Calculated properties

Calculations on Co on the Cu site at the CSL interface between Al-terminated θ-CuAl2(001) and O-terminated α-quartz SiO2(0001) (most favorable segregation site, 1 solute per 1.08 nm², supercell with 3:5 surface cells, rotation angle 15°, in-plane strains in SiO2 of 3.5% and -0.4%) with r²SCAN (remark: an idealized interface, with no sites tried inside the SiO2; the partner has distorted) yield a nearest Al neighbor distance of the Co solute of 2.34 Å, a nearest Cu neighbor distance of the Co solute of 2.46 Å, a nearest O neighbor distance of the Co solute of 3.21 Å and a Co solute Voronoi volume of 11.4 Å^3.